Calculations on the reaction Si-O + H2S → Si-SH + H-O of one molecule with one Si-O bond in borophosphosilicate glass (BPSG) with 3 B and 2 P atoms per 14 Si atoms (Si28B6P4O75 cell) (at one 1.62 Å bond picked as typical, with the attacked Si bonded to 4 O, and the leaving O to 2 Si at an angle of 143° to the bond, in the product) with r²SCAN+rVV10 (remark: the glass is a bond-switching model) yield a Si–O distance (attacked atom to leaving atom) of 2.77 Å, a Si···S separation of the attacked centre and the guest molecule's S of 2.11 Å, a separation of the migrating hydrogen from the molecule-derived sulfur of 3.46 Å and a d(O_leaving–H_transferred) of 0.98 Å.

With r²SCAN+rVV10, we obtain for the reaction Si-O + HBr → Si-Br + H-O of one molecule with one Si-O bond in a-SiO2 (normal density, bond-switching model) (at one 1.62 Å bond picked for a low transition state, with the attacked Si bonded to 4 O, and the leaving O to 2 Si at an angle of 122° to the bond, at the transition state) (remark: the glass is a bond-switching model; the attacked bond doesn't fully break) a Si–O distance (attacked atom to leaving atom) of 1.73 Å, a Si···Br separation of the attacked centre and the guest molecule's Br of 2.84 Å, a separation of the migrating hydrogen from the molecule-derived bromine of 1.78 Å and a d(O_leaving–H_transferred) of 1.12 Å.